DFT results

AgCu2NiCl6 (P-1); r2SCAN+U; electrons per atom (filled shells, Ag 4d) 9.8; band centre from the Fermi level (filled shells, Ag 4d) -2.21 eV; electrons per atom (filled shells, Cu 3d) 9.6; band centre from the Fermi level (filled shells, Cu 3d) -2.32 eV; electrons per atom (filled shells, Ni 3d) 8.3; band centre from the Fermi level (filled shells, Ni 3d) -4.02 eV
CuBe2GaS4 (No. 121); r2SCAN meta-GGA; field gradient Vzz (Cu) -0.68 ×10²¹ V/m²; field gradient's asymmetry (Cu) 0.00; quadrupole coupling size (Cu) 3.60 MHz; highest NQR line (Cu) 1.80 MHz; field gradient Vzz (Be) 0.104 ×10²¹ V/m²; field gradient's asymmetry (Be) 0.00
La2Pt6GaB (No. 107); r2SCAN meta-GGA; mean Bader basin volume (La) 19.4 Å³; mean Bader basin volume (Pt) 20.9 Å³; mean Bader basin volume (Ga) 11.3 Å³; mean Bader basin volume (B) 7.5 Å³
Au4Al3Sn (Pmm2); r2SCAN meta-GGA; interband ε2 (0.5 eV) 105; interband ε2 (0.75 eV) 65; interband ε2 (1 eV) 51; interband ε2 (1.25 eV) 33; interband ε2 (1.5 eV) 26; interband ε2 (2 eV) 21
Tl2Sc2UTe6 (C2/m); HSE06 hybrid DFT; theoretical least direct gap 1.30 eV
Sn3AsP2 (No. 139); r2SCAN meta-GGA; absorption of a small sphere in water (400 to 700 nm) 7.4 μm²/μm³; absorption of a small sphere in water (700 to 1350 nm) 5.8 μm²/μm³
Sr2CeThAs4 (No. 10); r2SCAN+rVV10; theoretical band gap 0.64 eV
CaRhIn4 (No. 51); r2SCAN meta-GGA; nearest neighbours (Rh–In) 2.60 Å; nearest neighbours (Ca–Rh) 3.05 Å
NbSeI (No. 160); r2SCAN+rVV10; electrons per atom (filled shells, Nb 4d) 4.1; band centre from the valence band top (filled shells, Nb 4d) -2.44 eV; electrons per atom (filled shells, Se 4p) 4.3; band centre from the valence band top (filled shells, Se 4p) -3.26 eV; electrons per atom (filled shells, I 5p) 5.2; band centre from the valence band top (filled shells, I 5p) -3.26 eV
Na2In2GeS6 (No. 9); r2SCAN with spin–orbit coupling; valence spin splitting 6 meV; valence spin splitting coefficient α 0.12 eV Å; conduction spin splitting 0.00 meV
Hf5In2 (C2/m); r2SCAN meta-GGA; electrons outside the atoms per formula unit 0.19
Ca2Zn2GeSi (No. 187); r2SCAN meta-GGA; field gradient Vzz (Ca) -0.09 ×10²¹ V/m²; field gradient's asymmetry (Ca) 0.00; quadrupole coupling size (Ca) 0.084 MHz; highest NQR line (Ca) 0.018 MHz; field gradient Vzz (Si) -0.35 ×10²¹ V/m²; field gradient's asymmetry (Si) 0.00
Ni5Pt4 (No. 139); r2SCAN meta-GGA; states at Fermi level with spin-orbit coupling 1.09 per eV per atom; cohesive energy with spin-orbit coupling 4.88 eV/atom
Sc3PTe2 (No. 12); r2SCAN meta-GGA; mean Bader charge (Sc) 1.59 e; mean Bader charge (P) -2.07 e; mean Bader charge (Te) -1.35 e
Rb2PdC2 (No. 164); r2SCAN shifted to the HSE06 gap; refractive index at 589 nm (across c) 2.06; refractive index at 589 nm (along c) 3.28
Ba2Eu3Si7 (No. 189); r2SCAN meta-GGA; nearest neighbours (Si–Si) 2.38 Å; nearest neighbours (Eu–Si) 3.11 Å; nearest neighbours (Ba–Si) 3.49 Å